{"formula": "YRe4Si2 (yttrium rhenium silicide)", "sg": "#65", "case": "partner: sapphire(0001)", "xc": "DFT-r2SCAN", "interfacial work of adhesion to the α-alumina (0001) surface, computed with r2SCAN [J m-2]": 1.64, "W_adh/(2γ_film) on a sapphire(0001) substrate calculated with r²SCAN": 0.47}